Simulation summary

clean W(110), reaction MoCl5 → MoCl4* + Cl* at a full inhibitor layer of CF3COOH (bound by CF3COOH → C2OF3* + O* + ½ H2; 3.4 per nm²), less one molecule per cell,, 1.48 nm² cell; rev-vdW-DF2//r2SCAN+rVV10 (remark: not checked against measurements; from a constrained structure, not a true saddle); transition-state energy (relative to the separated reactants): -2.62 eV; shift of the transition-state energy by the inhibitor (inhibited less uninhibited surface, each at its best site): 3.52 eV
Cl_i defect in amorphous Ga-Zn oxide, cation ratio Ga:Zn = 1:1, at a site where it rests at charge -1 as a chloride ion, with Cl bonded to Zn at 2.19 Å, Zn at 2.84 Å, Fermi level at the conduction band minimum, against ½Cl2; HSE06 (relaxed in HSE06) (remark: a learned potential made the glass; not checked against measurements; one site in one model; includes a lasting rearrangement of the glass); formation energy (charge -1): -1.93 eV
entrance-channel complex of the gas-phase Al(CH$_3$)$_2$Cl + CH$_3$OH → Al(CH$_3$O)(CH$_3$)Cl + CH$_4$ protolysis, singlet; ωB97X-D3(BJ); entropy at 298 K and 1 bar relative to the separated reactants: -158.5 J/(mol K); total Hirshfeld charge on the first reactant's atoms: -0.29 e
Ta(CH$_3$)I$_4$(a) + H(a) → TaI$_4$(a) + CH$_4$(a) on Al$_3$Ta(110) (Al-terminated); harmonic transition-state theory on r2SCAN+rVV10//rev-vdW-DF2 (remark: the same calculation in rev-vdW-DF2 missed its lab check on barriers); log10 of the forward rate constant in s⁻¹ (200 °C, per site at unit coverages): 3.1; log10 of the forward rate constant in s⁻¹ (300 °C, per site at unit coverages): 4.9; log10 of the forward rate constant in s⁻¹ (400 °C, per site at unit coverages): 6.2; log10 of the backward rate constant in s⁻¹ (300 °C, per site at unit coverages): -9.6